crystal; space group; case; functional; electronic density of states near the Fermi level (within about 0.4 eV) [states/eV per atom]
AlCuBaSi2; No. 119; Zn_Si center, 1 in 10; r2SCAN+SOC; 0.212